Formula  Case  Method  Remark  Result
isolated slab with 8 metal-atom layers built from bulk P42/nmc Hf0.5Zr0.5O2 in the (112) orientation  indexed on a 3.6 × 3.6 × 5.2 Å cell, Hf and Zr in alternate planes, with 1 × (3 O replaced by 2 N) on each face per 37 Å² cell  r2SCAN+rVV10  not checked against measurements; it may have no barrier to the lower form; only metastable  mean nearest-neighbor cation–anion distance in cation layer 7 from the face with higher E_vac 2.153 Å; mean nearest-neighbor cation–anion distance in cation layer 8 from the face with higher E_vac 2.067 Å
a free-standing (111) film of 8 cation layers cut from polar orthorhombic (Pca21) HfO2  polar axis c, with 4 H2O taken up on each face and 1 × (H⁺ taken off on the positive face and H⁺ added on the negative face) per 45 Å² cell  r2SCAN+rVV10  not checked against measurements  average bond length in cation layer 7 from the positive polar surface 2.130 Å; average bond length in cation layer 8 from the positive polar surface 2.131 Å